First-principles data

| Crystal | Symmetry | System | Functional | Cubic forces at classical thermal displacements percent of harmonic | Four phonon percent of heat carrying phonons scattering | Tunnelling percent of conductivity |
|---|---|---|---|---|---|---|
| MgMnO6Si2 | C2/c | at 300 K | r²SCAN+U | 13 | 12 | 14 |